## C9H8O4S (space group P-1), F on O's site, site 2i at 0.24 0.61 0.89, in equilibrium with the phases into which the crystal would decompose
r2SCAN+rVV10 with HSE06 band edges results
formation energy in the +1 charge state with the Fermi level at the valence band maximum: 0.66 eV

## Ba2GdO6Pu (space group Fm-3m, cubic)
DFT-r2SCAN results
volume: 17 Å³ per atom

## AlCuSSe (space group Cc, monoclinic)
DFT-r2SCAN results
remark: signs depend on the cell's orientation
ionic part of the EO coefficient r53: 0.06 pm/V
ionic part of the EO coefficient r51: 0.65 pm/V
ionic part of the EO coefficient r42: -0.63 pm/V
ionic part of the EO coefficient r62: 0.01 pm/V
ionic part of the EO coefficient r13: 0.51 pm/V
ionic part of the EO coefficient r23: -0.48 pm/V

## ZnSiAs2(110) (I-42d)/CaMg2Bi2(0001) (P-3m1) interface
r2SCAN+rVV10 with HSE06 band edges results
remark: this method missed its lab check
VBO (ZnSiAs2 − CaMg2Bi2): -0.80 eV

## AuCoLa6Ru2 (space group R3, rhombohedral), 197Au Mössbauer spectrum
DFT-r2SCAN results
electric quadrupole splitting at the gold nucleus: -2.31 mm/s
gold electric field gradient (V_zz): -21.8 ×10²¹ V/m²
η_Q(Au): 0.00

## CaCl8Na2Ru (space group P2/m, monoclinic)
r2SCAN+rVV10 shifted to the HSE06 gap results
direct absorption coefficient at 589 nm: 10 per μm

## N3NbSr2 (space group C2/c, monoclinic), Nb antisite on the Sr site, site 8f at 0.23 0.12 0.42
r2SCAN with HSE06 band edges results
(-/0) acceptor level below the conduction band: 0.26 eV

## Al6Cd4O12S (space group I-43m, cubic), at 600 K
DFT-r2SCAN results
50% thermal conductivity accumulation frequency: 42 1/cm
90% thermal conductivity accumulation frequency: 178 1/cm

## lanthanum(III) iodide (LaI3) (space group Cmcm, orthorhombic)
r2SCAN+SOC results
intrinsic σ/τ along the a axis at 900 K: 1.7e-05 ×10¹⁸ per Ω m s
undoped electrical conductivity over relaxation time along the b axis at 900 K: 1.8e-05 ×10¹⁸ per Ω m s
σ_cc/τ at zero doping and T = 900 K: 4.6e-05 ×10¹⁸ per Ω m s

## InO6Ra2Ru (space group Fm-3m, cubic)
r2SCAN+SOC results
orbital moment per Ru atom (M ∥ c): -0.013 μ_B
orbital moment per Ru atom (M ∥ a): -0.011 μ_B

## Cl4GaHg2Li (space group Fddd, orthorhombic)
r2SCAN+rVV10 results
Hg quadrupolar coupling magnitude: 11.5 MHz
highest zero-field quadrupole resonance frequency of the Hg nuclei: 6.04 MHz

## SrAuZn2Sn (space group Imm2)
DFT-r2SCAN results
Au quadrupolar coupling magnitude: 192 MHz
highest zero-field quadrupole resonance frequency of the Au nuclei: 103 MHz

## Ir2PtTi3 (space group P4/mmm, tetragonal), 193Ir Mössbauer spectrum
DFT-r2SCAN results
electric quadrupole splitting at the iridium nucleus: 1.56 mm/s
iridium electric field gradient (V_zz): 10.1 ×10²¹ V/m²
η_Q(Ir): 0.00

## Fe5Pt6W (space group Cmmm, orthorhombic)
r2SCAN+SOC results
orbital moment per W atom (M ∥ a): -0.045 μ_B
orbital moment per W atom (M ∥ c): 0.004 μ_B

## Ge4Ir3Mg2Ni (space group P-4m2, tetragonal)
DFT-r2SCAN results
Ni quadrupolar coupling magnitude: 0.612 MHz
highest zero-field quadrupole resonance frequency of the Ni nuclei: 0.306 MHz

## NOSe2Tb3 (space group C2/m, monoclinic), F on the Se site, site 4i at 0.21 0 0.15, in the growth that favours it most
r2SCAN with HSE06 band edges results
remark: further charges may be stable
formation energy in the +1 charge state with the Fermi level at the valence band maximum: -1.31 eV

## CePuAs2 (space group P4/mmm)
r2SCAN+rVV10 results
average Bader charge of Ce: 1.63 e
average Bader charge of Pu: 1.55 e
average Bader charge of As: -1.59 e

## AuCV2 (space group R-3m, rhombohedral)
DFT-r2SCAN results
Au quadrupolar coupling magnitude: 213 MHz
highest zero-field quadrupole resonance frequency of the Au nuclei: 106 MHz
carbon electric field gradient (V_zz): 0.01 ×10²¹ V/m²

## Ba3NpRe2N8 (space group P-3m1)
DFT-r2SCAN results
heat of formation: -1.1 eV atom⁻¹

## Pd14PtTe (space group Amm2)
DFT-r2SCAN results
platinum electric field gradient (V_zz): 14.4 ×10²¹ V/m²
η_Q(Pt): 0.02

## AgAuCl6 (space group C2/m), 197Au Mössbauer spectrum
r2SCAN+rVV10 results
electric quadrupole splitting at the gold nucleus: 0.25 mm/s
gold electric field gradient (V_zz): 2.23 ×10²¹ V/m²
η_Q(Au): 0.55

## Fe2O9RhSr3 (space group P4/mmm, tetragonal)
DFT-r2SCAN results
magnetic Curie temperature: 403 K
D_sw: 100 meV Å²
exchange stiffness coefficient: 2.2 pJ/m

## FePtZr4 (space group I422, tetragonal)
r2SCAN+SOC results
magnetic anisotropy energy density: 0.43 MJ/m³
MCA energy: 0.32 meV per magnetic atom

## Fe2GaV (space group P4/mmm, tetragonal)
r2SCAN+SOC results
magnetic anisotropy energy density: 0.60 MJ/m³
MCA energy: 0.091 meV per magnetic atom

## AuGa3Mg3 (space group C2/m, monoclinic), 197Au Mössbauer spectrum
DFT-r2SCAN results
electric quadrupole splitting at the gold nucleus: -2.19 mm/s
gold electric field gradient (V_zz): -19.0 ×10²¹ V/m²
η_Q(Au): 0.72

## niobium oxide phosphate (NbO(PO4)) (space group Pna21, orthorhombic), at 300 K
DFT-r2SCAN results
50% thermal conductivity accumulation frequency: 158 1/cm

## Al8Mn4Y (space group I4/mmm, tetragonal)
DFT-r2SCAN results
remark: With all its spins parallel, the crystal lies 20 meV per spin above this order in r2SCAN, which is far less than in the model. So its spins don't follow the model, and none of these values can be relied on
Néel temperature: 696 K
lowest magnon velocity: 52 km s⁻¹

## CsO6OsTa (space group Imma, orthorhombic), 189Os Mössbauer spectrum
DFT-r2SCAN results
Os Mössbauer quadrupole coupling constant e²qQ: -10.26 mm/s
osmium electric field gradient (V_zz): -14.4 ×10²¹ V/m²
η_Q(Os): 0.45

## Ir5Ni2Ru2 (space group P-1, triclinic)
DFT-r2SCAN results
η_Q(Ru): 0.13

## Cu2PtSc2 (space group Immm, orthorhombic)
DFT-r2SCAN results
platinum electric field gradient (V_zz): 25.1 ×10²¹ V/m²
η_Q(Pt): 0.82

## a-O-Al-Mg (28.6 at.% Al and 14.3 at.% Mg, balance O), Ag interstitial, mean over sites
DFT-HSE06 results
remark: this method missed its lab check; a learned potential made the glass; only 2 of 6 sites gave a value
vertical level position in the gap measured from E_V, charge change +3 to +2: 1.56 eV
E_CBM − ε_vert(+3→+2): 3.68 eV

## ordered BaTe0.5Se2.5 (space group Cm, monoclinic)
r2SCAN+SOC results
remark: The undoped crystal's own electrons and holes change the coefficient by 10 μV/K or more up to 10¹⁸ per cm³ at 600 K and up to 10¹⁹ at 900 K, and the second set's often at heavier doping and lower temperature too. Those values, of which some even have their sign reversed, hang on the gap, and on giving electrons and holes the same relaxation time. r2SCAN usually makes a gap too narrow. HSE06 gives these bands a gap of 0.99 eV
intrinsic Seebeck coefficient along the direction of highest electrical conductivity at 300 K: 32 uV/K
intrinsic S at T = 300 K along the principal axis with the second-largest σ: 51 uV/K